First-principles data

## GaAs (F-43m), ordered alloy with N on 1 of 8 As sites, neutral Ga8As7N cell of symmetry F-43m, in tension along [111], other stresses relaxed
RPBE results
remark: not checked against measurements; the structure may change to another form before the highest stress; earlier instabilities weren't tested
nominal tensile strain at the stress maximum: 17.8 %
ideal tensile strength change (σ_alloy − σ_host)/σ_host: -23.4 %

## hexagonal AlCTi₂ (P6₃/mmc), MAX-phase structure under uniaxial tensile stress along [0001], lateral and shear stresses relaxed to zero
DFT-r2SCAN results
remark: not checked against measurements
nominal tensile strain at the stress maximum: 22.5 %

## hexagonal titanium disilicide (P6₂22), C40 crystal, stretched in the [0001] direction, cell otherwise free to relax
RPBE results
remark: not checked against measurements; in r2SCAN an instability sets in before the peak
nominal tensile strain at the stress maximum: 20 %

## TaN (P-6m2), WC-type structure, in tension along [2-1-13], other stresses relaxed
RPBE results
remark: not checked against measurements; in r2SCAN an instability sets in before the peak
nominal tensile strain at the stress maximum: 17.5 %

## tetragonal pentamolybdenum trisilicide (I4/mcm), W₅Si₃-type crystal, [001] tensile test, cell otherwise free to relax
DFT-PBEsol results
remark: not checked against measurements; in r2SCAN an instability sets in before the peak
nominal tensile strain at the stress maximum: 37.5 %

## TaSi2 (P6222), C40 structure, in tension along [0001], other stresses relaxed
DFT-PBEsol results
remark: not checked against measurements; in r2SCAN an instability sets in before the peak
nominal tensile strain at the stress maximum: 20 %

## Mo3Al (Pm-3n), Cr3Si-type structure, in tension along [110], other stresses relaxed
DFT-r2SCAN results
remark: not checked against measurements
nominal tensile strain at the stress maximum: 22.5 %

## hexagonal zinc(II) sulfide (P6₃mc), wurtzite, uniaxial tension along [0001], all other stress components relaxed
RPBE results
remark: not checked against measurements
nominal tensile strain at the stress maximum: 11 %